DFT results

| Crystal | System | Functional | Remark | Result |
|---|---|---|---|---|
| bare Al(111) | ordered monolayer of the carboxylic acid C12H24O3 (R-COOH → RCOO* + ½ H2, R = 11-hydroxyundecyl), 4.15 molecules per nm², 2 per cell | optB88-vdW on rev-vdW-DF2 geometries | this kind of calculation missed its lab check; such changes were mostly too negative; noisy by about 0.05 eV; a thicker slab binds a little more weakly | work function shift ΔΦ on coating -2.22 eV |
| bare hexagonal La2O3(0001) | ordered monolayer of the carboxylic acid C19H38O2 (R-COOH → RCOO* + H*, R = octadecyl, H* on a surface anion), 2.99 molecules per nm², 2 per cell | r2SCAN+rVV10 on rev-vdW-DF2 geometries | this kind of calculation missed its lab check; such changes were mostly too negative; includes a rearrangement of the surface | work function shift ΔΦ on coating (vacuum-level step, excluding band bending) -0.84 eV |
| adsorbate-free Ag(111) surface | ordered monolayer of the alkyne C8H6 (R-C≡CH → RCC* + ½ H2, R = phenyl), 3.97 molecules per nm², 2 per cell | BEEF-vdW on rev-vdW-DF2 geometries | this kind of calculation missed its lab check; such changes were mostly too negative | work function shift ΔΦ on coating -1.02 eV |
| bare (1-102) surface of α-Al2O3 | ordered monolayer of the alcohol C12H26O (R-OH → RO* + H*, R = dodecyl, H* on a surface anion), 2.74 molecules per nm², 2 per cell | BEEF-vdW on rev-vdW-DF2 geometries | this kind of calculation missed its lab check; such changes were mostly too negative | work function shift ΔΦ on coating (vacuum-level step, excluding band bending) -0.62 eV |